Simulation summary

| Formula | Case | Method | Remark | Result |
|---|---|---|---|---|
| amorphous In-Ga oxide (In:Ga = 1:1) | O atom (bonded to 1 In and 2 Ga; 3.72 Å from the defect) (the lower in coupling of 2 such) at interstitial H (charge -1; as a hydroxyl; nearest metals In at 2.4 Å, Ga at 2.6 Å, In at 2.8 Å, Ga at 3.1 Å and Ga at 3.3 Å) | LAK on r²SCAN geometries | such values missed their lab check; a learned potential made the glass; metals trap two of the electrons, and in HSE06 such forms are almost never as stable as charge +1 | electric quadrupole coupling constant C_Q of the O-17 nucleus 3.82 MHz |
| amorphous InZnO_x (In/Zn = 1/1) | O atom (bonded to 3 In and 1 Zn; 2.87 Å from the defect) at an O vacancy with one H 4.1 Å away (charge -1; as H on metal; the missing O was bonded to 2 In and 2 Zn; the metals nearest to the vacant site are Zn at 1.6 Å, In at 1.8 Å, In at 2.5 Å, In at 3.1 Å and Zn at 3.3 Å) | LAK on r²SCAN geometries | such values missed their lab check; a learned potential made the glass; metals trap two of the electrons, and in HSE06 such forms are almost never as stable as charge +1 | electric quadrupole coupling constant C_Q of the O-17 nucleus -1.59 MHz |
| amorphous In-Ga-Zn oxide (In:Ga:Zn = 2:1:3) | O atom (bonded to 2 In, 1 Ga and 1 Zn at 1.84 to 2.20 Å), defect-free, quenched sample 3 | r²SCAN with semicore states | such values missed their lab check; a learned potential made the glass | electric quadrupole coupling constant C_Q of the O-17 nucleus -1.72 MHz |
| amorphous In-Ga-Zn-O (In:Ga:Zn = 2:1:1) | O atom (bonded to 2 In and 1 Zn; 2.98 Å from the defect) at an O vacancy holding one H (charge -1; as H on metal; the missing O was bonded to 3 In and 1 Zn; nearest metals Zn at 1.7 Å, In at 1.9 Å, In at 2.0 Å, In at 2.4 Å and Ga at 3.7 Å) | HSE06 on r²SCAN geometries | such values missed their lab check; a learned potential made the glass; it may ionize in a larger cell; metals trap two of the electrons, and in HSE06 such forms are almost never as stable as charge +1 | electric quadrupole coupling constant C_Q of the O-17 nucleus 3.30 MHz |
| amorphous In-Ga-Zn-O (In:Ga:Zn = 3:2:1) | O atom (bonded to 1 In, 1 Ga and 1 Zn at 1.84 to 2.06 Å), defect-free, quenched sample 8 | r²SCAN with semicore states | such values missed their lab check; a learned potential made the glass | electric quadrupole coupling constant C_Q of the O-17 nucleus -3.14 MHz |
| amorphous InZnO_x (In/Zn = 1/2) | O atom (bonded to 1 In and 3 Zn; 2.54 Å from the defect) at interstitial H (charge -1; as a hydroxyl; nearest metals Zn at 2.5 Å, Zn at 2.6 Å, Zn at 2.7 Å, Zn at 2.8 Å and Zn at 2.9 Å) | DFT (r2SCAN) | such values missed their lab check; a learned potential made the glass; it may ionize in a larger cell; metals trap two of the electrons, and in HSE06 such forms are almost never as stable as charge +1; includes a lasting rearrangement of the glass | electric quadrupole coupling constant C_Q of the O-17 nucleus -1.43 MHz; asymmetry parameter η of the electric field gradient tensor 0.55 |
| amorphous InGaO_x (In/Ga = 1/2) | O atom (bonded to 3 Ga; 2.72 Å from the defect) at interstitial H (charge -1; as H on metal; nearest metals Ga at 1.7 Å, In at 1.9 Å, Ga at 3.1 Å, Ga at 3.2 Å and In at 3.2 Å) | HSE06 on r²SCAN geometries | such values missed their lab check; a learned potential made the glass; usually not the lowest form at this charge; includes a lasting rearrangement of the glass | electric quadrupole coupling constant C_Q of the O-17 nucleus 5.50 MHz |
| amorphous GaZnO_x (Ga/Zn = 5/1) | O atom (bonded to 3 Ga at 1.81 to 2.00 Å), defect-free, quenched sample 6 | LAK on r²SCAN geometries | such values missed their lab check; a learned potential made the glass | electric quadrupole coupling constant C_Q of the O-17 nucleus 4.81 MHz |
| amorphous In-Ga-Zn oxide (In:Ga:Zn = 1:3:2) | O atom (bonded to 2 Ga and 2 Zn; 3.99 Å from the defect) at interstitial H (charge +1; as a hydroxyl; nearest metals Zn at 2.3 Å, Ga at 2.3 Å, Zn at 2.8 Å, Ga at 2.9 Å and Ga at 3.0 Å) | LAK on r²SCAN geometries | such values missed their lab check; a learned potential made the glass; includes a lasting rearrangement of the glass; the sign means little, as η is near 1 | electric quadrupole coupling constant C_Q of the O-17 nucleus 3.11 MHz |
| amorphous GaZnO_x (Ga/Zn = 1/5) | O atom (bonded to 4 Zn at 1.87 to 2.16 Å), defect-free, quenched sample 5 | r²SCAN with semicore states | such values missed their lab check; a learned potential made the glass | electric quadrupole coupling constant C_Q of the O-17 nucleus 2.50 MHz |
| amorphous InZnO_x (In/Zn = 5/1) | O atom (bonded to 3 In and 1 Zn; 2.68 Å from the defect) at interstitial H (charge +1; as a hydroxyl; nearest metals Zn at 2.5 Å, In at 2.6 Å, In at 2.7 Å, In at 2.9 Å and In at 3.1 Å) | DFT (r2SCAN) | such values missed their lab check; a learned potential made the glass | electric quadrupole coupling constant C_Q of the O-17 nucleus -1.24 MHz; asymmetry parameter η of the electric field gradient tensor 0.87 |
| amorphous InGaO_x (In/Ga = 2/1) | O atom (bonded to 2 In and 1 Ga; 3.02 Å from the defect) at an O vacancy (charge +2; the missing O was bonded to 3 In; nearest metals In at 2.3 Å, In at 2.6 Å, Ga at 2.9 Å, In at 3.3 Å and Ga at 3.4 Å) | LAK on r²SCAN geometries | such values missed their lab check; a learned potential made the glass | electric quadrupole coupling constant C_Q of the O-17 nucleus 4.04 MHz |
| amorphous In-Ga-Zn-O (In:Ga:Zn = 4:1:1) | O atom (bonded to 4 In; to 3 In without the defect; 2.44 Å from the defect) at an O vacancy with one H 2.5 Å away (charge -1; as H on metal; the missing O was bonded to 4 In; the metals nearest to the vacant site are In at 1.9 Å, In at 2.0 Å, In at 2.0 Å, In at 2.4 Å and In at 3.7 Å) | DFT (r2SCAN) | such values missed their lab check; a learned potential made the glass; the structure isn't a minimum in HSE06; it may ionize in a larger cell; metals trap two of the electrons, and in HSE06 such forms are almost never as stable as charge +1; includes a lasting rearrangement of the glass | electric quadrupole coupling constant C_Q of the O-17 nucleus 2.97 MHz; asymmetry parameter η of the electric field gradient tensor 0.52 |
| amorphous GaZnO_x (Ga/Zn = 2/1) | O atom (bonded to 2 Ga and 1 Zn; 3.35 Å from the defect) at interstitial H (charge +1; as a hydroxyl; nearest metals Zn at 2.4 Å, Ga at 2.4 Å, Ga at 2.6 Å, Zn at 2.6 Å and Ga at 2.8 Å) | DFT (r2SCAN) | such values missed their lab check; a learned potential made the glass; includes a lasting rearrangement of the glass | electric quadrupole coupling constant C_Q of the O-17 nucleus 5.40 MHz; asymmetry parameter η of the electric field gradient tensor 0.21 |
| amorphous In-Ga-Zn oxide (In:Ga:Zn = 10:1:1) | O atom (bonded to 2 In and 1 Zn; 3.81 Å from the defect) at an O vacancy with one H 2.5 Å away (charge -1; as H on metal; the missing O was bonded to 2 In and 1 Ga; the metals nearest to the vacant site are In at 1.4 Å, Ga at 1.6 Å, In at 2.2 Å, In at 3.2 Å and In at 3.5 Å) | HSE06 on r²SCAN geometries | such values missed their lab check; a learned potential made the glass; metals trap two of the electrons, and in HSE06 such forms are almost never as stable as charge +1 | electric quadrupole coupling constant C_Q of the O-17 nucleus 3.75 MHz |
| amorphous In-Ga-Zn oxide (In:Ga:Zn = 1:1:2) | O atom (bonded to 1 In and 2 Ga; 3.03 Å from the defect) at an O vacancy holding one H (charge +1; as H on metal; the missing O was bonded to 2 Ga and 1 Zn; nearest metals Ga at 1.7 Å, Zn at 2.1 Å, Ga at 2.4 Å, Zn at 3.5 Å and Zn at 3.6 Å) | LAK on r²SCAN geometries | such values missed their lab check; a learned potential made the glass | electric quadrupole coupling constant C_Q of the O-17 nucleus 4.71 MHz |
| amorphous GaZnO_x (Ga/Zn = 1/1) | O atom (neighbours Ga at 1.84 Å (which has 4 O), Ga at 1.85 Å (4 O), Zn at 1.93 Å (4 O); 3.76 Å from the defect) at an O vacancy (charge +2; the missing O was bonded to 2 Ga and 1 Zn; nearest metals Ga at 1.9 Å, Zn at 2.0 Å, Ga at 2.7 Å, Ga at 3.3 Å and Zn at 3.4 Å) | DFT (r2SCAN) | such values missed their lab check; a learned potential made the glass | electric quadrupole coupling constant C_Q of the O-17 nucleus 4.14 MHz; asymmetry parameter η of the electric field gradient tensor 0.09 |
| amorphous In-Ga-Zn-O (In:Ga:Zn = 1:4:1) | O atom (bonded to 2 Ga and 1 Zn; 3.78 Å from the defect) at interstitial H (charge -1; as H on metal; nearest metals In at 1.9 Å, In at 2.1 Å, Ga at 2.8 Å, In at 3.0 Å and Ga at 3.0 Å) | HSE06 on r²SCAN geometries | such values missed their lab check; a learned potential made the glass; usually not the lowest form at this charge | electric quadrupole coupling constant C_Q of the O-17 nucleus 4.18 MHz |
| amorphous GaZnO_x (Ga/Zn = 1/2) | O atom (bonded to 1 Ga and 3 Zn at 1.85 to 2.10 Å) (the 2nd highest in coupling of 3 such), defect-free, quenched sample 7 | LAK on r²SCAN geometries | such values missed their lab check; a learned potential made the glass; the sign means little, as η is near 1 | electric quadrupole coupling constant C_Q of the O-17 nucleus -2.00 MHz |
| amorphous In-Ga-Zn-O (In:Ga:Zn = 2:3:1) | O atom (bonded to 2 In and 1 Ga; 2.79 Å from the defect) at an O vacancy (charge 0; the missing O was bonded to 2 Ga and 1 Zn; nearest metals Ga at 1.5 Å, Zn at 1.8 Å, In at 2.5 Å, Ga at 3.0 Å and Zn at 3.2 Å) | LAK on r²SCAN geometries | such values missed their lab check; a learned potential made the glass | electric quadrupole coupling constant C_Q of the O-17 nucleus 5.92 MHz |
| am-Ga₂O₃ | O atom (bonded to 3 Ga; 3.09 Å from the defect) at interstitial H (charge -1; as a hydroxyl; nearest metals Ga at 2.4 Å, Ga at 2.4 Å, Ga at 2.5 Å, Ga at 3.0 Å and Ga at 3.2 Å) | HSE06 on r²SCAN geometries | such values missed their lab check; a learned potential made the glass; metals trap two of the electrons | electric quadrupole coupling constant C_Q of the O-17 nucleus 4.09 MHz |
| amorphous In-Ga-Zn-O (In:Ga:Zn = 1:3:6) | O atom (bonded to 1 In and 3 Zn; 2.87 Å from the defect) at an O vacancy (charge +2; the missing O was bonded to 2 Ga and 1 Zn; nearest metals Ga at 2.0 Å, Zn at 2.5 Å, Zn at 3.1 Å, Ga at 3.2 Å and Zn at 3.4 Å) | HSE06 on r²SCAN geometries | such values missed their lab check; a learned potential made the glass; includes a lasting rearrangement of the glass | electric quadrupole coupling constant C_Q of the O-17 nucleus -1.95 MHz |
| amorphous InZnO_x (In/Zn = 2/1) | O atom (bonded to 3 In and 1 Zn; 2.80 Å from the defect) at interstitial H (charge +1; as a hydroxyl; nearest metals Zn at 2.5 Å, In at 2.6 Å, In at 2.6 Å, Zn at 2.7 Å and In at 2.8 Å) | DFT (r2SCAN) | such values missed their lab check; a learned potential made the glass | electric quadrupole coupling constant C_Q of the O-17 nucleus -1.13 MHz; asymmetry parameter η of the electric field gradient tensor 0.56 |
| amorphous In-Ga-Zn-O (In:Ga:Zn = 1:2:1) | O atom (bonded to 1 In, 2 Ga and 1 Zn; to 2 Ga and 1 Zn without the defect; 3.82 Å from the defect) at interstitial H (charge -1; as a hydroxyl; nearest metals In at 2.6 Å, In at 2.6 Å, Ga at 2.7 Å, Ga at 2.8 Å and Ga at 3.0 Å) | HSE06 on r²SCAN geometries | such values missed their lab check; a learned potential made the glass; metals trap two of the electrons, and in HSE06 such forms are almost never as stable as charge +1; includes a lasting rearrangement of the glass | electric quadrupole coupling constant C_Q of the O-17 nucleus 3.00 MHz |